Simulation summary

- gas-phase electron-impact dissociative ionization ZrF₂(OH)₂ + e⁻ → F⁺ + ZrF(OH)₂ + 2e⁻: B2GP-PLYP-D3(BJ)//ωB97X-D3(BJ) (remark: not checked against measurements) thermochemical threshold energy at 0 K 24.06 eV
- amorphous-phase InGaZnO₄, O atom (neighbours Ga at 1.87 Å (which has 4 O), In at 2.16 Å (5 O), Zn at 2.26 Å (5 O), In at 2.34 Å (5 O); 2.39 Å from the defect) at an O vacancy (charge +2; the missing O was bonded to 3 In and 1 Zn; nearest metals Zn at 1.7 Å, In at 2.2 Å, In at 2.3 Å, Ga at 3.1 Å and Ga at 3.3 Å): LAK on r2SCAN geometries (remark: such values missed their lab check; a learned potential made the glass; includes a lasting rearrangement of the glass) quadrupole coupling C_Q of ¹⁷O -3.12 MHz, field-gradient asymmetry η 0.36